DFT results

r2SCAN+rVV10 run on methylated amorphous SiO2 with 2.8 × 10¹⁴ Si-CH3/cm² and 1.4 × 10¹⁴ OH/cm² (SiOCH model), full inhibitor layer of phenylphosphonic acid (bound by PhPO3H2 + OH* → PC6H6O3* + H2O), 1.45 nm² surface unit cell, packing density 0.7 molecules/nm² (remark: another form might fill its gaps; one patch of a glass that a learned potential made; the slab may have a lower form) finished: change in the cell's dipole moment from the uninhibited surface (positive if its positive end points outward) = 0.11 e Å